Sc₃Pt₄Zn (P4/mmm) | r2SCAN | shear modulus: 53 GPa | Young's modulus: 143 GPa
TiGe2O6 (P42/mnm), temperature: 300, grain: 20 | Boltzmann equation in r2SCAN | mean lattice thermal conductivity at 300 K by the Boltzmann equation in r2SCAN: 17.37 W/(m K) | lattice thermal conductivity in its worst direction at 300 K by the Boltzmann equation in r2SCAN: 15.92 W/(m K) | ratio of the best direction's lattice thermal conductivity to the worst's at 300 K by the Boltzmann equation in r2SCAN: 1.27 | mean width of the phonons, as a share of their frequency, at 300 K by the Boltzmann equation in r2SCAN: 1.66 % | share of the lattice thermal conductivity that is tunnelling between modes at 300 K by the Boltzmann equation in r2SCAN: 4.32 % | mean lattice thermal conductivity in r2SCAN at 300 K in grains of 20 nm: 6.9 W/(m K)
ordered inverse spinel magnesium indium oxide (P4₁22) | HSEsol | calculated band gap: 3.12 eV
Pb₄TiSn₂TeO₁₃ (P2₁) | r2SCANh | net moment: 0.00 μB/atom
V₂Ru₄CuGe (P4/mmm) | r2SCAN | bulk modulus: 266 GPa
Li₂PdZn (Fm3̄m) | r2SCAN | density: 5.77 g/cm³ | cohesive energy: 2.50 eV/atom | states at Fermi level: 0.299 per eV per atom
Li₂BeSnTe₄(110) (Pc) | r2SCAN+rVV10 | surface energy: 0.34 J/m2
ZnAlAsSe (R3m), temperature: 300, grain: 20 | HSE06 | lattice thermal conductivity in its best direction at 300 K by the Boltzmann equation in HSE06: 19.10 W/(m K) | mean lattice thermal conductivity with one isotope of each element at 300 K by the Boltzmann equation in HSE06: 18.96 W/(m K) | share of the heat-carrying phonons' scattering that is by four-phonon collisions at 300 K by the Boltzmann equation in HSE06: 12.1 % | free path beyond which half of the heat is carried at 300 K by the Boltzmann equation in HSE06: 93.6 nm | lattice thermal conductivity along a at 300 K by the Boltzmann equation in HSE06: 19.10 W/(m K) | lattice thermal conductivity along b at 300 K by the Boltzmann equation in HSE06: 19.10 W/(m K)
half-Heusler LuAuSn | HSE06 (remark: without spin-orbit coupling) | calculated band gap: 0.13 eV
Nd2B5C3 (Amm2) | r2SCAN (remark: 4f moments left out) | net moment: 0.00 μB/atom
Rb₄Re₂O₉ (P1) | r2SCAN0 (remark: without LO-TO splitting) | top optical phonon: 978 cm-1
GeSiAs (R3̄m), temperature: 300 | Boltzmann equation in r2SCAN+D4 | mean lattice thermal conductivity at 300 K by the Boltzmann equation in r2SCAN: 38.10 W/(m K) | lattice thermal conductivity in r2SCAN with dispersion forces at 300 K in the worst direction: 3.37 W/(m K) | ratio of the best direction's lattice thermal conductivity to the worst's at 300 K by the Boltzmann equation in r2SCAN: 16.47 | mean width of the phonons, as a share of their frequency, in r2SCAN with dispersion forces at 300 K: 0.4 % | share of the lattice thermal conductivity that is tunnelling between modes at 300 K by the Boltzmann equation in r2SCAN: 0.00 %
HgCd(CO₃)₂ (R3̄) | r2SCAN | electronic permittivity by r2SCAN: 3.50
AgCuSiTe₃ (Cc) | r2SCAN+rVV10 | density: 5.84 g/cm³ | energy above competing phases: 29 meV/atom | cohesive energy: 3.34 eV/atom
HgNb₂O₆ (Pbcn) | r2SCAN | density: 6.95 g/cm³ | energy above competing phases: 5 meV/atom | cohesive energy: 5.72 eV/atom
KNi₂CoO₆ (P1) | r2SCAN+U | shear modulus: 42 GPa | Young's modulus: 106 GPa